Computed values

formula; system; theory; calculated gap of the thin slab with its surface states (before the step) [eV]; calculated gap of the thin slab with its surface states (at the transition state) [eV]; calculated gap of the thin slab with its surface states (after the step, with any gaseous product gone) [eV]
α-cristobalite SiO2(101) with 4.9 single silanols per nm²; "reaction Ge-O-H* + AlMe3 → Ge-O-AlMe2* + CH4 (next cycle's ligand exchange; following O-H* + GeCl4 → O-GeCl3* + HCl and then O-GeCl3* + H2O → O-GeCl2(OH)* + HCl and then O-GeCl2(OH)* + H2O → O-GeCl(OH)2* + HCl and then O-GeCl(OH)2* + H2O → O-Ge(OH)3* + HCl; the grafted Ge is bonded to one O of the surface), 1.63 nm² cell"; r2SCAN+rVV10; 6.47; 4.78; 5.40